Simulation summary

intermetallic TaNbAl2 in P4/mmm, Mo on the Ta site (MoTa), 1 in 8
functional: DFT-PBEsol
density of electronic states g(E) within roughly 0.4 eV on either side of the Fermi level: 0.512 states/eV per atom

Cd2Si2SbAs3 in C2
functional: DFT-HSE06
mean separation ⟨d⟩ between arsenic and its 4 closest neighbors: 2.520 Å
mean separation ⟨d⟩ between antimony and its 4 closest neighbors: 2.670 Å

Mg3Cd2Zn3O8 (magnesium cadmium zinc oxide) in Pm, neutral Mg vacancy defect (VMg) (site 3 of 3), 32-atom cell
functional: HISS
calculated ε(lowest unoccupied) − ε(highest occupied): 1.547 eV
total spin moment m_s of the cell: 2 μ_B
largest local spin magnetic moment μ_spin: 0.632 μ_B

MnCo4Ge6 in I-42m
functional: DFT-r2SCAN
remark: doubtful: it includes the strain energy of another functional's geometry
formation energy per atom: -0.1 eV atom⁻¹

CaCuAs (calcium copper arsenide) in P63/mmc
functional: DFT-PBEsol
density of electronic states g(E) within roughly 0.4 eV on either side of the Fermi level: 0.234 states/eV per atom

LaZn4 in Cmcm
functional: HISS
density of electronic states g(E) within roughly 0.2 eV on either side of the Fermi level: 0.416 states/eV per atom

MgZnSe2 (magnesium zinc selenide) in Pmn21, (100) slab, 4.1 Å film
functional: r²SCAN+D3(BJ)
remark: doubtful: it includes the strain energy of another functional's geometry
γ_surf: 0.5 J/m²

Mg2TiO4 in Pbam, neutral Mg-on-Ti antisite, 28-atom cell
functional: DFT (LDA)
remark: doubtful: the moment doesn't fit the electron count, so bands are partly filled on this k-mesh
total spin moment m_s of the cell: 1.477 μ_B
largest local spin magnetic moment μ_spin: 0.113 μ_B

AuAg4, (001) film, about 10 Å thick ({100} on the underlying cubic axes), with Pd for the outermost Ag
functional: DFT (LDA)
E_vac − E_F: 5.5 eV

CuS2C2O6F6 in P-1, two-dimensional structure, 2 layers
functional: HSE06+D3(BJ)
E_vac − E_CBM: 4.7 eV

Ta5W3 in P4/mmm, (110) surface, 11.4 Å film
functional: optB88-vdW
density of electronic states g(E) within roughly 0.2 eV on either side of the Fermi level: 0.885 states/eV per atom

Ta2WN3 (tantalum tungsten nitride) in P3
functional: DFT-r2SCAN
density of electronic states g(E) within roughly 0.4 eV on either side of the Fermi level: 0.364 states/eV per atom